Crystal, System, Method, Remark, Result
pristine TiN (100) facet, "N atom (bonded to 2 C and Si, and to Ti of the surface; one of 2 alike) of intact adsorbed SiH(NMe2)3, coverage 0.86 × 10¹⁴ cm⁻²", r2SCAN ΔSCF on r2SCAN+rVV10 geometries, not checked against measurements, "initial-state part of the N 1s shift (relative to N bonded to 2 C and Si in gaseous SiH(NMe2)3, after adding the adsorbate-free surface's work function) 0.70 eV"
amorphous In-Zn-O with In:Zn = 5:1, "In atom (neighbours O at 2.03, 2.09, 2.10, 2.13 and 2.32 Å; nearest metal In at 3.10 Å; 2.57 Å from the defect) at interstitial H (charge +1; as a hydroxyl; nearest metals In at 2.6 Å, In at 2.7 Å, In at 2.9 Å, In at 3.0 Å and In at 3.2 Å)", HSE06 on r2SCAN geometries, "such values missed their lab check, which had only other elements; a learned potential made the glass", ¹¹⁵In quadrupolar coupling constant C_Q -320 MHz; electric-field-gradient (EFG) asymmetry η 0.36